Computed values

According to DFT (r2SCAN), Mo3ZnMgN5 [P3m1] has a mass per unit volume of 7.58 g/cm^3, an energy above the lowest-energy combination of other phases of 52 meV/atom, an E_coh of 5.07 eV atom⁻¹ and a DOS at EF of 0.19 per eV per atom. According to r²SCAN+rVV10, monoclinic lanthanum disulphide has a net spin moment of 0.0 μ_B/atom.